compound & case & theory & remark & common logarithm of the fraction of sites occupied by the intact molecule at equilibrium at 250 °C, disregarding reactions \\
\hline
amorphous SiO2 with 4.1 Si-CH3 per nm² & aniline adsorbed, 1.45 nm² cell, gas at 10 Pa & transition-state theory on HSE06-D3(BJ)//r²SCAN+rVV10 & not checked against measurements; one patch of a glass that a learned potential made; the slab may have a lower form & -4.7 \\
β-Si3N4(0001) with 6.0 OH and 6.0 NH per nm² & (cyclopentadienyl)tris(dimethylamido)hafnium adsorbed, 1.50 nm² cell, gas at 10 Pa & transition-state theory on ωB97M-V//r²SCAN+rVV10 & not checked against measurements; the slab has a lower form & -7.8 \\